| Formula | Symmetry | Method | Formation energy [eV per atom] |
|---|---|---|---|
| Pb4S3Se | Cmmm | DFT (PBE) | -0.56 |
| rhombohedral HfNiSi4 | R-3m | PET-OMat-S (machine-learned potential) | -0.35 |